Calculated properties

formula, case, method, remark, solution energy (taking up monoclinic HfO2 and giving off monoclinic ZrO2) [eV per Hf], change on doping in the vacuum-level step (face near the dopants minus far face) [eV]
"substrate-free ZrO2 film 6 cation layers thick, cut parallel to the (101) plane of the tetragonal P42/nmc crystal", "orientation indexed to a 3.6 × 3.6 × 5.2 Å cell, clean slab, 1 substitutional Hf at Zr sites in each 45 Å² lateral cell, dopants in cation layer 1 from the surface", LDA on r²SCAN+rVV10 geometries, not checked against measurements, 0.151, 0.04